Computed values

compound; space group; system; functional; remark; phonon-limited basal-plane resistivity at 300 K [μΩ·cm]; ρ_ph(300 K) along c [μΩ·cm]; electron-phonon coupling strength λ; electronic mean free path at T = 300 K [nm]; experiment
VW3; P4/mmm; -; DFT-r2SCAN; -; 4.385; 4.358; 0.157; 25.65; -
NiAuTe2; R-3m; at the lattice parameters of AgNiTe2; DFT-PBEsol; -; 19.86; 26.75; 0.795; 4.397; -
Ga5IrSc3; P-62m; -; DFT-r2SCAN; -; 27.52; 25.38; 0.239; 9.645; -
TaYB4; P6/mmm; -; DFT-r2SCAN; -; 6.915; 13.31; 0.207; 24.23; -
Ag3Pd2La; P6/mmm; -; DFT-r2SCAN; -; 20.30; 8.718; 0.167; 17.14; -
AgZn; R-3m; at the lattice parameters of AuAg; DFT-PBEsol; -; 8.606; 7.258; 0.562; 11.54; unstrained AgZn (phase not stated): resistivity 6.2 μΩ cm (298 K)
Mo4W2C5Si; P3m1; -; DFT-r2SCAN; -; 24.28; 44.62; 0.468; 7.706; -
NbTi7C4; R3m; -; DFT-r2SCAN; doubtful; 65.95; 81.91; 0.493; 6.830; -